crystal; symmetry; case; theory; remark; result
TaC; Fm-3m; randomly placed Cl atoms on C sites, 5.8 per 100 lattice sites, or 12% of the C sites; GGA-PBEsol; -; "typical nearest-neighbor distance d(Cl–Cl) 2.96 angstrom; typical interatomic distance from chlorine to the closest carbon atom 3.05 angstrom; typical interatomic distance from chlorine to the closest tantalum atom 2.43 angstrom; typical nearest-neighbor distance d(C–C) 3.11 angstrom; typical interatomic distance from carbon to the closest tantalum atom 2.12 angstrom; typical nearest-neighbor distance d(Ta–Ta) 2.96 angstrom"
TaN; Fm-3m; randomly placed Cl atoms on N sites, 5.8 per 100 lattice sites, or 12% of the N sites; GGA-PBEsol; "the perfect host distorts too; the lattice partly rebuilt itself on relaxing; a cell changed shape, which a film might not allow"; "typical nearest-neighbor distance d(Cl–Cl) 2.95 angstrom; typical interatomic distance from chlorine to the closest nitrogen atom 2.80 angstrom; typical interatomic distance from chlorine to the closest tantalum atom 2.47 angstrom; typical nearest-neighbor distance d(N–N) 2.86 angstrom; typical interatomic distance from nitrogen to the closest tantalum atom 2.13 angstrom; typical nearest-neighbor distance d(Ta–Ta) 2.79 angstrom"
IrAl; No. 221; randomly distributed substitutional Cl on Ir sites, c = 2.8/100 per lattice site, or 6% relative to Ir sites only; GGA-PBEsol; many defects may have changed form on relaxing; "typical nearest-neighbor distance d(Cl–Cl) 4.77 angstrom; typical interatomic distance from chlorine to the closest iridium atom 2.49 angstrom; typical interatomic distance from chlorine to the closest aluminum atom 2.34 angstrom; typical nearest-neighbor distance d(Ir–Ir) 2.96 angstrom; typical interatomic distance from iridium to the closest aluminum atom 2.55 angstrom; typical nearest-neighbor distance d(Al–Al) 2.95 angstrom"
ZrN; No. 225; randomly distributed substitutional Cl on N sites, c = 2.9/100 per lattice site, or 6% relative to N sites only; GGA-PBEsol; -; "typical nearest-neighbor distance d(Cl–Cl) 4.95 angstrom; typical interatomic distance from chlorine to the closest nitrogen atom 3.19 angstrom; typical interatomic distance from chlorine to the closest zirconium atom 2.51 angstrom; typical nearest-neighbor distance d(N–N) 3.19 angstrom; typical interatomic distance from nitrogen to the closest zirconium atom 2.28 angstrom; typical nearest-neighbor distance d(Zr–Zr) 3.10 angstrom"
Mo2N; I41/amd; randomly placed Cl atoms on N sites, 6.2 per 100 lattice sites, or 19% of the N sites; GGA-PBEsol; "the perfect host distorts too; even the perfect host changes shape in PBEsol, so it may not keep this structure; a cell changed shape, which a film might not allow; not fully relaxed"; "typical nearest-neighbor distance d(Cl–Cl) 4.12 angstrom; typical interatomic distance from chlorine to the closest nitrogen atom 2.71 angstrom; typical interatomic distance from chlorine to the closest molybdenum atom 2.31 angstrom; typical nearest-neighbor distance d(N–N) 2.82 angstrom; typical interatomic distance from nitrogen to the closest molybdenum atom 2.05 angstrom; typical nearest-neighbor distance d(Mo–Mo) 2.70 angstrom"
HfN; Fm-3m; randomly placed Cl atoms on N sites, 2.9 per 100 lattice sites, or 6% of the N sites; GGA-PBEsol; -; "typical nearest-neighbor distance d(Cl–Cl) 4.88 angstrom; typical interatomic distance from chlorine to the closest nitrogen atom 3.13 angstrom; typical interatomic distance from chlorine to the closest hafnium atom 2.48 angstrom; typical nearest-neighbor distance d(N–N) 3.14 angstrom; typical interatomic distance from nitrogen to the closest hafnium atom 2.24 angstrom; typical nearest-neighbor distance d(Hf–Hf) 3.05 angstrom"